DFT results

r²SCAN run on 8H-zinc sulfide finished: min. optical phonon freq. at Γ (imag. as negative) = 34.00 cm-1
PET-OMAD-S (machine-learned potential) run on CdMgSTe in Pmm2 finished: min. optical phonon freq. at Γ (imag. as negative) = 49.77 cm-1
PET-OMAD-S (machine-learned potential) run on C40 tantalum digermanide, at 15 GPa finished: min. optical phonon freq. at Γ (imag. as negative) = 104.9 cm-1
PET-OMAD-S (machine-learned potential) run on diyttrium carbide electride in R-3m, +1.6% biaxial strain in the (0001) plane finished: min. optical phonon freq. at Γ (imag. as negative) = 126.8 cm-1
DFT-LDA run on RuPt in P4/mmm, on the lattice of CoPt finished: min. optical phonon freq. at Γ (imag. as negative) = 218.1 cm-1
SevenNet-0 (machine-learned potential) run on CdSnSe2 in P4/mmm finished: min. optical phonon freq. at Γ (imag. as negative) = -39.07 cm-1
HSE run on Sr₂Pb₄Te₅S in C2/m, on the lattice of Sr2Sn4Te5S finished: min. optical phonon freq. at Γ (imag. as negative) = 27.49 cm-1
GGA-PBEsol run on strontium peroxide (SrO₂) in Cmcm, -1% biaxial strain in the (001) plane finished: min. optical phonon freq. at Γ (imag. as negative) = 103.1 cm-1, average high-frequency dielectric constant = 2.887, n∞ (orientational average) = 1.699
PET-MAD-S 1.6 (machine-learned potential) run on AgRhPdZn in F-43m finished: min. optical phonon freq. at Γ (imag. as negative) = 142.6 cm-1
GFN1-xTB (tight binding) run on ordered GaP₀.₇₅Sb₀.₂₅ in Amm2, on the lattice of In4P3Sb finished: min. optical phonon freq. at Γ (imag. as negative) = 53.80 cm-1
r²SCAN run on NiPtAg2O4 in P2/m finished: min. optical phonon freq. at Γ (imag. as negative) = 12.93 cm-1
GGA-PBEsol run on AlP in P42/mnm, -3% biaxial strain in the (100) plane finished: min. optical phonon freq. at Γ (imag. as negative) = 57.51 cm-1, average high-frequency dielectric constant = 8.336, n∞ (orientational average) = 2.887; vs measured: unstrained AlP (F-43m): refractive index = 2.97 (at the band-gap photon energy); unstrained AlP (sphalerite, F-43m): electronic permittivity = 7.5 (derived from refractive index measurements)
r²SCAN run on Ga₃BNAs₃ in Amm2 finished: min. optical phonon freq. at Γ (imag. as negative) = 78.76 cm-1
GGA-PBEsol run on YScNi₂Al₄ in Amm2 finished: min. optical phonon freq. at Γ (imag. as negative) = 144.6 cm-1, electron-phonon coupling constant λ = 0.302, electronic mean free path ℓ at 300 K = 8.012 nm
GGA-PBEsol run on barium orthogermanate (Ba₂GeO₄) in I4/mmm finished: min. optical phonon freq. at Γ (imag. as negative) = 102.3 cm-1, average high-frequency dielectric constant = 4.567, n∞ (orientational average) = 2.137, birefringence (ne − no) = -0.024; vs measured: Ba2GeO4 (orthorhombic, Pnma): refractive index = 1.83 (at 589 nm, least principal value)
r²SCAN run on Ba₆InGaO₁₀ in I-42m finished: min. optical phonon freq. at Γ (imag. as negative) = -33.06 cm-1
GGA-PBEsol run on K2NaInF6 in I4/m, on the lattice of Rb2NaInF6 finished: min. optical phonon freq. at Γ (imag. as negative) = -48.47 cm-1
r²SCAN run on HfGeO4 in I41/a finished: min. optical phonon freq. at Γ (imag. as negative) = 143.5 cm-1
MACE-MPA-0 (machine-learned potential) run on Ca₅VO₆ in C2/m, +2% uniaxial strain along [010], other dimensions held (remark: not the ground state) finished: min. optical phonon freq. at Γ (imag. as negative) = 170.4 cm-1
BEEF-vdW run on LaNi2P2 in I4/mmm, on the lattice of ZrNi2P2 finished: min. optical phonon freq. at Γ (imag. as negative) = 184.2 cm-1
r²SCAN run on Zn₂HgSbI₃ in Pm finished: min. optical phonon freq. at Γ (imag. as negative) = 18.39 cm-1
PET-OMat-S (machine-learned potential) run on CuZn₂Al in I-4m2 finished: min. optical phonon freq. at Γ (imag. as negative) = 127.4 cm-1
HSE06+D3(BJ) run on InAl₂Te₃ in C2/m finished: min. optical phonon freq. at Γ (imag. as negative) = 38.75 cm-1
HSE12s run on orthorhombic chromium monoboride finished: min. optical phonon freq. at Γ (imag. as negative) = 267.5 cm-1
GGA-PBEsol run on CaSn₂ in P-3m1, +1.5% uniaxial strain along [11-20] finished: min. optical phonon freq. at Γ (imag. as negative) = 132.5 cm-1
GGA-PBEsol run on Mo2Cr3Fe in R-3m, +3% uniaxial strain along [11-20] finished: min. optical phonon freq. at Γ (imag. as negative) = 119.3 cm-1
GGA-PBEsol run on Li₃TaSSe₃ in R3m finished: min. optical phonon freq. at Γ (imag. as negative) = 51.01 cm-1, average high-frequency dielectric constant = 3.371, n∞ (orientational average) = 1.836, birefringence (ne − no) = -0.031
r²SCAN run on ordered In₁.₅Al₀.₅Se₃ in R3, +1.5% biaxial strain in the (0001) plane, other dimensions held finished: min. optical phonon freq. at Γ (imag. as negative) = 52.87 cm-1
vdW-DF3-opt2 run on KHTe in P2₁/m finished: min. optical phonon freq. at Γ (imag. as negative) = 25.10 cm-1
PET-OMat-S (machine-learned potential) run on Hf₂WPd in P4/mmm finished: min. optical phonon freq. at Γ (imag. as negative) = 87.40 cm-1
PET-OMat-S (machine-learned potential) run on Zn₄SSe₂Te in P3m1 finished: min. optical phonon freq. at Γ (imag. as negative) = 33.46 cm-1, average κL at 300 K = 7.327 W m⁻¹ K⁻¹, lattice contribution to the thermal conductivity normal to the c axis at 300 K = 8.077 W m⁻¹ K⁻¹, lattice contribution to the c-axis thermal conductivity at 300 K = 5.829 W m⁻¹ K⁻¹, Tr(κL)/3 at 300 K with zero isotopic mass variance = 7.576 W m⁻¹ K⁻¹
r²SCAN run on Sb₃Al₂N₅ in I-4m2, on the lattice of In3Al2N5 finished: min. optical phonon freq. at Γ (imag. as negative) = -247.6 cm-1